With transition-state theory on r²SCAN+rVV10 (no better than guessing on published processes), we obtain for the initial uptake of HfCl4 after the inhibitor trimethoxy(propyl)silane (100 Pa; a full layer wherever it stays) on MoO3 (amorphous, OH: 4.1 nm⁻², Mo native oxide model) vs SiO2 (amorphous, OH: 4.1 nm⁻²) (precursor gas at 10 Pa) (remark: this method missed its lab check on sticking probabilities; first steps on ideal surfaces, not a film's selectivity; one patch of a glass that a learned potential made; the slab has a lower form; this approach missed its lab check on selectivity; uptake on oxidised Mo is rough) a base-10 logarithm of the oxidized-Mo-to-SiO2 uptake rate ratio at 150 °C of 0.0, a base-10 logarithm of the oxidized-Mo-to-SiO2 uptake rate ratio at 250 °C of -0.1 and a base-10 logarithm of the oxidized-Mo-to-SiO2 uptake rate ratio at 350 °C of -0.2.